First-principles data

According to r2SCAN with semicore states, an In atom (bonded to 6 O at 2.09 to 2.38 Å) in amorphous ternary oxide containing indium and gallium in a mole ratio of 2 to 1 (defect-free quenched configuration #8) (remark: such values missed their lab check, which had only other elements; a learned potential made the glass) has a ¹¹⁵In quadrupolar coupling constant C_Q of -214 MHz. According to HSE06 on r2SCAN geometries, an In atom (bonded to 5 O; 3.95 Å from the defect) at an O vacancy (charge +2; the missing O was bonded to 2 In and 2 Ga; nearest metals In at 2.0 Å, Ga at 2.3 Å, Ga at 2.4 Å, In at 2.5 Å and In at 3.5 Å) in amorphous ternary oxide containing indium and gallium in a mole ratio of 1 to 2 (remark: such values missed their lab check, which had only other elements; a learned potential made the glass) has a ¹¹⁵In quadrupolar coupling constant C_Q of 267 MHz.